Simulation summary

At the MACE-MPA-0 (machine-learned potential) level, TiO (P-62m) shows a bulk modulus of 180 GPa.

According to DFT (r2SCAN), Ba2BiI (P4/mmm) has a bulk modulus of 25 GPa.

At the DFT-PBEsol level, Ta (Cccm) shows a bulk modulus of 204 GPa. Experimentally, Ta (bcc, Im-3m) has a bulk modulus of 192 GPa (single crystal, 300 K, adiabatic).

According to DFT-PBEsol, La2SnO2 (I4/mmm) has a bulk modulus of 57 GPa.